formula & symmetry & theory & relative energy vs. the C2221 polymorph [meV atom⁻¹] \\
\hline
SiO2 & I-42d & SCAN+rVV10 & -1.42 \\